DFT results

At the r²SCAN+rVV10 level, pyrite-type tin dioxide (+1.5% shear strain between [110] and [001]) shows a calculated band-gap energy of 1.68 eV. In experiments on unstrained SnO2 (tetragonal, P42/mnm), the band gap is 3.54 eV (300 K).